1. lead iodide PbI2, free-standing 2D crystal: HSE06 IP 6.68 eV
2. TiVO4 (P-421m): vdW-DF-cx density of states within about 0.4 eV of the Fermi energy 0.387 states/eV per atom, spin polarization P close to the Fermi level 83.10 %, maximum local spin moment 0.890 μ_B
3. TiO2 (Pnma), (001) surface, 9.0 Å film: PBEsol surface energy per unit area 0.79 J/m2; vs lab value: TiO2 (rutile, P42/mnm): mean surface energy = 2.2 J/m² (calorimetry)
4. PdAuIn4Sb4 (C222): PBEsol calculated bandgap energy 0.00 eV
5. L10 NiFe (P4/mmm), (110) surface, 10.5 Å film: PBE density of states within about 0.2 eV of the Fermi energy 0.845 states/eV per atom, maximum local spin moment 2.936 μ_B
6. beta-Ge3N4 (P63/m), (0001) surface, 4.7 Å film: PET-OMat-S (machine-learned potential) surface energy per unit area 2.00 J/m2
7. Ni-Cu compound NiCu2 (Immm, #71): r²SCAN density of states within about 0.2 eV of the Fermi energy 0.530 states/eV per atom, ⟨vF⟩ 4.974 10⁵ m/s
8. Al6 C3 S2 Se1 (10-10) surface (P31m, #157), film thickness 15.5 Å: PBE IP 4.67 eV
9. ScAu3 (P63/mmc), neutral Au-on-Sc antisite, 24-atom cell, Au-rich: MACE-MPA-0 (machine-learned potential) ΔEf -0.07 eV
10. ordered TiSi0.5Ge0.5 (010) surface (Cmmm, #65), film thickness 6.5 Å: vdW-DF-C09 density of states within about 0.2 eV of the Fermi energy 0.662 states/eV per atom
11. Hf3Se5S (P31m): r2SCAN+D3(BJ) conduction-band effective mass 0.51 m_e
12. ordered AlAs0.5Sb0.5 (P3m1, #156): PBEsol lowest ω_opt(Γ) (< 0 if imaginary) 51.81 cm⁻¹
13. Ag, (0001) film, about 7 Å thick, with Au for the outermost Ag: LDA density of states within about 0.2 eV of the Fermi energy 0.307 states/eV per atom
14. ordered Sc0.5Al0.5N, (11-20) slab, film thickness ~8 Å, {110}-oriented with respect to the parent cubic axes: PBEsol lattice parameter along the a axis 5.197 Å, unit-cell edge length b 5.251 Å, average distance from each atom to its closest neighbor 2.011 Å, height difference Δz between the highest and lowest atoms 6.144 Å
15. Th2S3-type Ti2O3 (100) surface, film thickness 3.9 Å: PBE calculated bandgap energy 0.50 eV; vs lab value: bulk Ti2O3 (corundum): band gap = 0.1 eV (approximate, low-temperature semiconducting phase)
16. strontium hafnium tin oxide Sr2HfSnO6 (I4/m, #87): PBE calculated bandgap energy 3.92 eV